Simulation summary

CsPtAg (P6̄m2) was studied in HSE, where its theoretical band gap equals 0.62 eV. cubic cesium hexafluoroaluminate (Fm3̄m) was studied in HSE, where its theoretical band gap equals 8.59 eV. CaAl (P21/m) was studied in r²SCAN, where its theoretical band gap equals 0.00 eV. Within r²SCAN, Na₃GaAl₂F₁₂ (P1) is found to have a theoretical band gap of 7.10 eV.